Simulation summary

- diamond cubic elemental silicon, Al in an interstitial position (Al_i), charge +2, spin 1/2, about Td symmetry, nucleus: Si with 4 Si at 2.36 to 2.43 Å and 1 Al at 2.48 Å, 2.48 Å from the atom with the most spin, mean of 4 alike: PBEsol on HSE06 geometries (remark: another electronic state than HSE06's; not a gapped ground state in this method; the isotropic part lacks core polarization) Fermi-contact hyperfine coupling a for silicon-29 0.29 MHz, axial component b of the ²⁹Si hyperfine tensor (A∥ = a + 2b) -0.12 MHz
- 4H-carborundum, N in an interstitial position complexed with O in an interstitial position (N_i–O_i), 4H polytype, charge 0, spin 1/2, about Cs symmetry, nucleus: Si with 1 O at 1.81 Å, 1 N at 1.83 Å and 3 C at 1.88 to 1.92 Å, 1.83 Å from the atom with the most spin: HSE06 hybrid DFT (remark: this charge is never the stable one; the isotropic part lacks core polarization) Fermi-contact hyperfine coupling a for silicon-29 20.5 MHz, axial component b of the ²⁹Si hyperfine tensor (A∥ = a + 2b) 0.87 MHz
- β-trisilicon tetranitride, substitutional Ti impurity at the Si site complexed with a N-site vacancy (Ti_Si–V_N), charge -3, spin 1, on the N site with 3 Si at a mean 1.74 Å, about Cs symmetry, nucleus: Si with 4 N at 1.67 to 1.77 Å, 2.95 Å from the atom with the most spin, mean of 2 alike: HSE06 hybrid DFT (remark: the ground state is unsure; the isotropic part lacks core polarization) Fermi-contact hyperfine coupling a for silicon-29 -9.07 MHz, axial component b of the ²⁹Si hyperfine tensor (A∥ = a + 2b) 0.54 MHz